Calculated properties

## gas-phase adduct of WOCl4 with CH3OH preceding protonolysis to WO(CH3O)Cl3 and HCl, singlet state
ωB97M-V//ωB97X-D3(BJ) results
remark: not checked against measurements
298 K enthalpy referenced to the isolated reactants: -75.6 kJ mol⁻¹

## the reactant complex of the gas-phase oxidative addition Ru(C6H6) + HCl → RuH(C6H6)Cl, triplet
r²SCAN-D4//ωB97X-D3(BJ) (ωB97X-V for some structures) results
remark: not checked against measurements
298 K enthalpy referenced to the isolated reactants: -59.9 kJ mol⁻¹

## RhI(PF3)2···AlClI2 product complex formed by gas-phase ligand exchange between RhCl(PF3)2 and AlI3, singlet state
PBE0-D3(BJ)//ωB97X-D3(BJ) results
remark: not checked against measurements
298 K enthalpy referenced to the isolated reactants: -220.0 kJ mol⁻¹

## the reactant complex of the gas-phase oxidative addition Ru(C2H5)Cp(CO) + HCl → RuH(C2H5)CpCl(CO), singlet
r²SCAN-D4//ωB97X-D3(BJ) results
remark: not checked against measurements
298 K enthalpy referenced to the isolated reactants: -30.5 kJ mol⁻¹

## the reactant complex of the gas-phase reaction Al(CH3CH(CH3)O)(CH3)2 + Si(OH)3(Si(OH)3) → Al(Si(OH)3)(CH3)2 + Si(OH)3(OCH(CH3)2), singlet; second reactant: a molecular model of an oxygen vacancy, which is an Si-Si bond; surface modeled: silica
r²SCAN-D4//ωB97X-D3(BJ) results
remark: not checked against measurements
298 K enthalpy referenced to the isolated reactants: -121.5 kJ mol⁻¹

## gas-phase adduct of InCl3 with HCOOH preceding protonolysis to In(HCOO)Cl2 and HCl, singlet state
ωB97M-V//ωB97X-D3(BJ) results
remark: not checked against measurements
298 K enthalpy referenced to the isolated reactants: -98.3 kJ mol⁻¹

## prereaction complex for the ligand exchange MoOCl3(g) + AlH3(g) → MoH(O)Cl2(g) + AlH2Cl(g), multiplicity: doublet
PBE0-D3(BJ)//ωB97X-D3(BJ) results
remark: not checked against measurements
298 K enthalpy referenced to the isolated reactants: -126.8 kJ mol⁻¹

## reactant complex of the gas-phase ligand exchange CuCl + Al(N(CH3)2)3 → Cu(N(CH3)2) + Al(N(CH3)2)2Cl, singlet state
r²SCAN-D4//ωB97X-D3(BJ) results
remark: not checked against measurements
298 K enthalpy referenced to the isolated reactants: -198.8 kJ mol⁻¹

## reactant complex of the gas-phase abstraction MoH2Cp2 + O → MoHCp2 + OH, S = 1
r²SCAN-D4//ωB97X-D3(BJ) results
remark: not checked against measurements
298 K enthalpy referenced to the isolated reactants: -167.6 kJ mol⁻¹

## ScBr2I···AlBrI2 product complex formed by gas-phase ligand exchange between ScBr3 and AlI3, singlet state
r²SCAN-D4//ωB97X-D3(BJ) results
remark: not checked against measurements
298 K enthalpy referenced to the isolated reactants: -143.3 kJ mol⁻¹

## Si(OH)(OSiH3)3···CH3NH2 product complex formed from NH3 and Si(OCH3)(OSiH3)3 in the gas phase, singlet; second reactant: a molecular model of a methoxy group; surface modeled: silica
PW6B95-D3(BJ)//ωB97X-D3(BJ) results
remark: not checked against measurements
298 K enthalpy referenced to the isolated reactants: -50.4 kJ mol⁻¹

## gas-phase MoOCl4···SiH(OSiH3)3 reactant complex leading to MoO(Si(OSiH3)3)Cl3 + HCl, singlet; second reactant: a molecular model of a hydride; surface modeled: silica
PW6B95-D3(BJ)//ωB97X-D3(BJ) results
remark: not checked against measurements
298 K enthalpy referenced to the isolated reactants: -51.0 kJ mol⁻¹